DFT results

formula & space group & system & method & remark & result \\
\hline
SiC & - & H migration by the interstitial mechanism, 4H, charge -1 & CCSD(T) embedded in RPA+ & this method missed its lab check & migration energy barrier E$_{m}$ within the (0 0 1) plane 2.52 eV \\
AgAlGe$_{2}$O$_{6}$ & C2/c & V$_{Ag}$ defect, host decomposition products as atomic reservoirs & r2SCAN with HSE06 band edges & further charges may be stable & defect formation energy of the 0 charge state for E$_{F}$ at the valence band edge 0.36 eV; defect formation energy of the -1 charge state for E$_{F}$ at the valence band edge 1.73 eV \\